First-principles data

compound & space group & system & functional & remark & result \\
\hline
Ti(N(CH3)2)(NH) adsorbed on a (100)-oriented TiN substrate with a mixed N/Ti terminating layer & - & - & rev-vdW-DF2 & - & net Bader charge on the adsorbate -0.31 e; work function change on adsorption (one adsorbate per 1.07 nm²) 0.07 eV; highest harmonic wavenumber of the adsorbate 3427 cm-1 \\
one Ag adatom on free-standing 1L 1H-MoS2 with one substitutional Re (Re_Mo) & - & where the atom settles on the sheet & r²SCAN+rVV10 & this method missed its lab check & distance from the sheet's mid-plane 3.56 Å \\
hydroxylated (-111)-oriented monoclinic ZrO2 with 4.5 bridging OH nm⁻², plus 1.5 adsorbed HCl nm⁻² & - & periodic surface cell, 1.33 nm² in area & r²SCAN+rVV10 & a rebuilt layer, which a real surface needn't reach & highest occupied level of the slab (relative to vacuum) -6.84 eV; lowest unoccupied level of the slab (relative to vacuum) -2.61 eV \\
CH3N* → CH2N* + H* step on the Si-terminated IrSi(011) slab (axes b < a < c) & - & - & harmonic transition-state theory on r²SCAN+rVV10//rev-vdW-DF2 & the same calculation in rev-vdW-DF2 missed its lab check on barriers & log10 of the forward rate constant in s⁻¹ (200 °C) 10.5; log10 of the forward rate constant in s⁻¹ (300 °C) 10.9; log10 of the forward rate constant in s⁻¹ (400 °C) 11.1; log10 of the backward rate constant in s⁻¹ (300 °C, per site at unit coverages) 7.3 \\
ScCl adsorbed on Al/Sc-terminated Al3Sc(111) precovered with 13.8 Al per nm² & - & 1.16 nm² cell & rev-vdW-DF2 & - & shortest bond from adsorbate Sc to surface Al 2.81 Å; Sc-Cl bond length within the adsorbate 2.31 Å \\
Ag substituting for Ta in amorphous Ta50N32O18 & - & mean across local environments, one per site & r2SCAN meta-GGA & not checked against measurements; a learned potential made the glass; only 2 sites gave a value; sites were chosen for an easy hop of the host's atom & barrier to hop into a neighbouring Ta vacancy 1.09 eV \\
N on O's site in amorphous In-Ga-Zn oxide (In:Ga:Zn = 3:2:1) & - & at an O site originally bonded to Ga at 1.97 Å, In at 2.12 Å, In at 2.19 Å, In at 2.22 Å, Fermi level at the conduction band minimum, against ½N2 and ½O2 & HSE06 (relaxed in HSE06) & a learned potential made the glass; not checked against measurements, and a related check on crystals missed; one site in one model & formation energy (charge +1) 5.82 eV; formation energy (charge 0) 4.71 eV; formation energy (charge -1) 4.08 eV \\
tungsten & #229 & fully relaxed (110)[001] shear deformation & r2SCAN meta-GGA & - & volume change (at 1.4% shear strain) 0.0 %; volume change (at 3.5% shear strain) 0.1 %; volume change (at 7% shear strain) 0.2 %; volume change (at 10.5% shear strain) 0.6 %; volume change (at 14% shear strain) 1.0 %; volume change (at 17.5% shear strain) 1.6 % \\
α-cristobalite SiO2(101) slab with single (Q3) silanols at a coverage of 4.9 nm⁻² & - & C atom (in a molecule with no bond to the surface; bonded to H, N and 2 C; one of 2 alike) of intact adsorbed SiH3(NiPr2), 0.61 nm⁻² coverage & r²SCAN ΔSCF on r²SCAN+rVV10 geometries & its lab check passed, but had no case like this & core-level C 1s binding energy (from the vacuum level of the adsorbate-free surface, calibrated to one measured line) 291.44 eV \\
(2×2)-O/Ru(0001) (0.25 ML, hcp hollow) & - & C atom (bonded to 3 H and Al; one of 2 alike) of intact adsorbed AlMe2Cl, 0.99 nm⁻² coverage & r²SCAN ΔSCF on r²SCAN+rVV10 geometries & not checked against measurements & core-level C 1s binding-energy shift (relative to C bonded to 3 H and Al in gaseous AlMe2Cl, after adding the adsorbate-free surface's work function) -1.91 eV; initial-state part of the C 1s shift (relative to C bonded to 3 H and Al in gaseous AlMe2Cl, after adding the adsorbate-free surface's work function) -0.27 eV; final-state (screening) part of the C 1s shift (relative to C bonded to 3 H and Al in gaseous AlMe2Cl, after adding the adsorbate-free surface's work function) -1.64 eV \\
Ge dangling bond (backed by three Ge) with added H near the interface of nitrided GeO2 on Ge(001) & - & d_int = 0.9 Å (in Ge, from interface #1) & HISS & one site in one model; a lower structure may be missing; not checked against measurements & binding energy (positive if bound) relative to a free H atom (charge 0 before and after) 3.15 eV; binding energy (positive if bound) relative to a free H atom (Fermi level at the VBM of Ge) 3.15 eV; binding energy (positive if bound) relative to a free H atom (Fermi level at mid-gap of Ge) 2.95 eV; binding energy (positive if bound) relative to a free H atom (Fermi level at the CBM of Ge) 2.49 eV \\
the aqueous cleavage of the Ti-O bond of Ti(OH)3-OTi(OH)3 (a cluster model of TiO2) by H2PO4⁻ & - & 3 further explicit waters, etchant at 1 mol/L, a path on which the metal first binds the new group & ωB97M-V/C-PCM//B3LYP-D4 & this method missed its lab check; the metal has fewer neighbors than in many solids, so may react far more easily than its film; the metal may hold too few waters; ωB97M-V's barriers on metals are below measured ones; forms with a further bridge, which can be much lower, were left out & Gibbs energy barrier at 25 °C (largest rise from the reactants or any minimum reached first) 73.9 kJ/mol; log10 of the Eyring rate per bond in s⁻¹ (25 °C, 1 mol/L of etchant) -0.2 \\
c-indium oxide & - & P_{O}, charge state +5, off-site P (interstitial–vacancy-like), free-carrier scattering neglected, defect concentration 1×10²⁰ cm⁻³, 300 K, RTA & r²SCAN + T-matrix and Boltzmann transport & this method missed its lab check on dopants that give free carriers; the defect's scattering is probably a little low; may not be converged in the phonon mesh; rough, as an atom is too loosely held to be harmonic & phonon frequency (below which 50% of the heat is carried) 1.7 THz; phonon mean free path (below which 50% of the heat is carried) 34 nm \\
a-InGaZnO4 obtained at a quenching rate of 3 K ps⁻¹ & - & In atom (bonded to 4 O at 2.01 to 2.14 Å), non-defective cell, melt-quench realization 3 & r²SCAN with semicore states & such values missed their lab check, which had only other elements; a learned potential made the glass & quadrupole coupling C_Q of ¹¹⁵In 321 MHz \\
reaction dmap* + H2O* → Hdmap* + OH* on Ni(111) & - & Hdmap: 1-dimethylamino-2-propanol, dmap: 1-dimethylamino-2-propoxide & RPBE//rev-vdW-DF2 & - & activation barrier from the separately adsorbed reactants 0.47 eV \\
anti-post-perovskite V3PN & - & r2SCAN-relaxed structure, a < c < b & HSE06 hybrid DFT & - & ballistic conductance per area (across the (001) plane) 0.520 ×10¹⁵ S/m²; ballistic conductance per area (across the (100) plane) 0.644 ×10¹⁵ S/m²; ballistic conductance per area (across the (010) plane) 0.429 ×10¹⁵ S/m²; ballistic conductance per area (across the (110) plane) 0.622 ×10¹⁵ S/m²; ballistic conductance per area (across the (101) plane) 0.620 ×10¹⁵ S/m²; ballistic conductance per area (across the (011) plane) 0.499 ×10¹⁵ S/m² \\
La in place of Zr paired with a vacancy of O at the 180° domain wall on (100) in polar orthorhombic (Pca21) ZrO2 & - & with the tetragonal pattern reversed and the polar layers in register, charge +1, defect at (0, 0, 0) and (0.25, -0.25, -0.25) of the non-polar parent's cell, 3-fold O site, one defect per 51 Å² of wall, wall moving with oxygen crossing the cation plane & PBEsol on r²SCAN+rVV10 geometries & not checked against measurements & barrier for the same area of wall without the defect 0.086 eV \\
a-In–Ga–Zn–O with cation ratio In:Ga:Zn = 1:3:6 & - & O atom (bonded to 1 In and 2 Zn; 2.82 Å from the defect) at interstitial H (charge -1; as H on metal; nearest metals Zn at 1.6 Å, Zn at 1.7 Å, Ga at 2.3 Å, Zn at 2.8 Å and In at 3.1 Å) & LAK on r²SCAN geometries & such values missed their lab check; a learned potential made the glass; usually not the lowest form at this charge & quadrupole coupling C_Q of ¹⁷O 3.78 MHz \\
vacancy-compensated antipolar Pbca-ZrO2 (6.25 cation% Al, 3.12 cation% Ce, 1.56% of O sites vacant) & - & cell and ions relaxed to zero stress, single Zr29Al2CeO63 SQS cell & HSE06 on r²SCAN+rVV10 geometries & not checked against measurements & energy relative to the polar Pca21 phase 1.5 meV per formula unit \\
gas-phase reaction MoOBr → MoO + Br & - & - & a collision-limit estimate on CCSD(T)//PBE0-D3(BJ) with Lindemann falloff & not checked against measurements & log10 of an upper bound on the rate constant in s⁻¹ (300 °C, in 100 Pa of N2) -26.9 \\
rearranged configuration of F- and NH-bearing amorphous Si3N4 & - & one impact of a neutral 25 eV Ar atom, incident along the normal, aimed at a point 0.1 Å from the highest Si atom, on a line that passes 0.69 Å from F 0.6 Å above the top and 0.10 Å from Si 0.8 Å below the top, slab at 0 K & r2SCAN meta-GGA & not checked against measurements; one trajectory, not a mean; a learned potential made the glass & lasting energy change (of the relaxed slab and whatever left it, at rest, over the untouched slab and the free projectile) 3.65 eV \\
ruthenium monosilicide & #221 & freestanding 0.42 nm (111) film, 5 atomic layers thick, Si-terminated top and bottom, current in the [1-21] direction at 300 K & r2SCAN meta-GGA & not checked against measurements & ballistic conductance per width (Fermi level shifted by -0.2 eV) 3.96 G₀/nm; ballistic conductance per width (Fermi level shifted by -0.1 eV) 4.27 G₀/nm; ballistic conductance per width (Fermi level shifted by +0.1 eV) 5.24 G₀/nm; ballistic conductance per width (Fermi level shifted by +0.2 eV) 4.54 G₀/nm \\
aqueous cleavage of the Si-O bond of Si(OH)2-O in the ring Si(OH)2O(SiH2O)4 (a cluster model of SiO2) by HF with H3O⁺ & - & 3 more waters included explicitly, 1 mol dm⁻³ etchant with its components already associated, proceeds associatively & ωB97M-V/SMD//B3LYP-D4 & this method missed its lab check & Gibbs energy of the reactant complex relative to the separated reactants (25 °C) 23.3 kJ/mol; Gibbs energy of the first transition state relative to the separated reactants (Si-F forms and H transfer, 25 °C) 61.5 kJ/mol; Gibbs energy of the first intermediate relative to the separated reactants (adduct, 25 °C) 41.4 kJ/mol; Gibbs energy of the second transition state relative to the separated reactants (H transfer, 25 °C) 45.7 kJ/mol; Gibbs energy of the second intermediate relative to the separated reactants (adduct, 25 °C) 19.8 kJ/mol; Gibbs energy of the third transition state relative to the separated reactants (2 H transfers, 25 °C) 36.8 kJ/mol \\
Mo35Al65 (amorphous) & - & liquid-quenched, without atomic vibrations & PBEsol + Kubo-Greenwood & the same calculation in r2SCAN missed its lab check on glasses; a learned potential made the glass & residual resistivity 242 μΩ cm \\